1. added Au atom in a-Ta$_{50}$C$_{25}$N$_{25}$, atom relaxed after insertion at the largest voids, unweighted mean over sites: PBEsol on r2SCAN geometries (remark: the same calculation in r2SCAN missed its lab check; a learned potential made the glass; other atoms move most in some hops; an estimate, as the glass settled further at some sites; single hops understate the barrier to diffusion) insertion energy at the transition state of the easiest hop, with respect to bulk Au 3.29 eV
2. an extra Sb atom in amorphous Ru70Ta30, relaxed from the largest voids, mean over sites: RPBE on r2SCAN geometries (remark: not checked against measurements; a learned potential made the glass; other atoms move most in some hops) insertion energy at the transition state of the easiest hop, with respect to bulk Sb 1.95 eV
3. added Ru atom in a-Ru$_{50}$Ti$_{50}$, atom relaxed after insertion at the largest voids, unweighted mean over sites: RPBE on r2SCAN geometries (remark: not checked against measurements; a learned potential made the glass; the glass settled further at some sites; some hops end in hardly any well) insertion energy at the transition state of the easiest hop, with respect to bulk Ru 0.84 eV
4. added Al atom in a-W$_{36}$Si$_{14}$N$_{50}$, atom relaxed after insertion at the largest voids, unweighted mean over sites: PBEsol on r2SCAN geometries (remark: the same calculation in r2SCAN missed its lab check; a learned potential made the glass; the glass settled further at some sites; an estimate, as the glass settled further at some sites; single hops understate the barrier to diffusion) insertion energy at the transition state of the easiest hop, with respect to bulk Al 0.21 eV
5. added Sn atom in a-W$_2$N, atom relaxed after insertion at the largest voids, unweighted mean over sites: PBEsol on r2SCAN geometries (remark: the same calculation in r2SCAN missed its lab check; a learned potential made the glass; an estimate, as the glass settled further at some sites; a lower path may be missing; the glass settled further at some sites; single hops understate the barrier to diffusion) insertion energy at the transition state of the easiest hop, with respect to bulk Sn 3.73 eV
6. added Au atom in a-Ni$_{50}$Ta$_{50}$, atom relaxed after insertion at the largest voids, unweighted mean over sites: PBEsol on r2SCAN geometries (remark: not checked against measurements; a learned potential made the glass; other atoms move most in some hops) insertion energy at the transition state of the easiest hop, with respect to bulk Au 2.73 eV
7. an extra Ge atom in amorphous Cu50Zr50, relaxed from the largest voids, mean over sites: r²SCAN (remark: not checked against measurements; a learned potential made the glass; other atoms move most in some hops) insertion energy at the transition state of the easiest hop, with respect to bulk Ge -0.24 eV
8. an extra Zr atom in amorphous NbN, relaxed from the largest voids, mean over sites: r²SCAN (remark: this method missed its lab check; a learned potential made the glass; an estimate, as the glass settled further at some sites; other atoms move most in some hops; single hops understate the barrier to diffusion) insertion energy at the transition state of the easiest hop, with respect to bulk Zr 1.01 eV
9. added Mo atom in a-W$_2$N, atom relaxed after insertion at the largest voids, unweighted mean over sites: RPBE on r2SCAN geometries (remark: the same calculation in r2SCAN missed its lab check; a learned potential made the glass; an estimate, as the glass settled further at some sites; some hops end in hardly any well; single hops understate the barrier to diffusion) insertion energy at the transition state of the easiest hop, with respect to bulk Mo 1.74 eV
10. added Bi atom in a-Ru$_{80}$P$_{20}$, atom relaxed after insertion at the largest voids, unweighted mean over sites: RPBE on r2SCAN geometries (remark: not checked against measurements; a learned potential made the glass; other atoms move most in some hops) insertion energy at the transition state of the easiest hop, with respect to bulk Bi 4.16 eV
11. added K atom in a-Ta$_4$N$_5$, atom relaxed after insertion at the largest voids, unweighted mean over sites: RPBE on r2SCAN geometries (remark: the same calculation in r2SCAN missed its lab check; a learned potential made the glass; an estimate, as the glass settled further at some sites; single hops understate the barrier to diffusion) insertion energy at the transition state of the easiest hop, with respect to bulk K 4.90 eV
12. added Pt atom in a-Ni$_{55}$W$_{45}$, atom relaxed after insertion at the largest voids, unweighted mean over sites: r²SCAN (remark: not checked against measurements; a learned potential made the glass; other atoms move most in some hops) insertion energy at the transition state of the easiest hop, with respect to bulk Pt 1.59 eV
13. added V atom in a-Ru$_{70}$Ta$_{30}$, atom relaxed after insertion at the largest voids, unweighted mean over sites: RPBE on r2SCAN geometries (remark: not checked against measurements; a learned potential made the glass; some hops end in hardly any well) insertion energy at the transition state of the easiest hop, with respect to bulk V 1.08 eV
14. added Sn atom in a-W$_2$C, atom relaxed after insertion at the largest voids, unweighted mean over sites: PBEsol on r2SCAN geometries (remark: the same calculation in r2SCAN missed its lab check; a learned potential made the glass; an estimate, as the glass settled further at some sites; single hops understate the barrier to diffusion) insertion energy at the transition state of the easiest hop, with respect to bulk Sn 5.55 eV
15. an extra V atom in amorphous Ru50Zr50, relaxed from the largest voids, mean over sites: r²SCAN (remark: not checked against measurements; a learned potential made the glass; some hops end in hardly any well) insertion energy at the transition state of the easiest hop, with respect to bulk V 1.37 eV
16. added Sn atom in a-WN, atom relaxed after insertion at the largest voids, unweighted mean over sites: r²SCAN (remark: this method missed its lab check; a learned potential made the glass; other atoms move most in some hops; an estimate, as the glass settled further at some sites; the glass settled further at some sites; single hops understate the barrier to diffusion) insertion energy at the transition state of the easiest hop, with respect to bulk Sn 3.74 eV
17. an extra W atom in amorphous Cu50Zr50, relaxed from the largest voids, mean over sites: PBEsol on r2SCAN geometries (remark: not checked against measurements; a learned potential made the glass; other atoms move most in some hops) insertion energy at the transition state of the easiest hop, with respect to bulk W 2.12 eV